Computed values

compound  space group  system  method  remark  result
Hf2MnIr  Fm-3m  neutral Hf vacancy (V_Hf), 32-atom supercell, elemental reference states  HSE  doubtful: it includes the strain energy of another functional's geometry  formation energy 5.05 eV
Sc2InAl2N5  Imm2  (010) surface, 8.8-Å-thick slab  AM05  -  theoretical smallest direct gap 1.498 eV
MgPSe3  R-3  -  HSE06+D3  -  theoretical band gap 3.08 eV
NiCuTe  P4/nmm  (001) surface, 17.3-Å-thick slab  GGA-PBEsol  -  density of states within about 0.2 eV of the Fermi level 0.565 states/eV per atom